{"formula": "rhombohedral RePt", "sg": "R-3m, no. 166", "case": "neutral vacant Pt site (Va_{Pt})", "xc": "r2SCAN with the RPA's correction", "platinum vacancy energy E_vac with the random-phase approximation (RPA) correction [eV]": 2.26}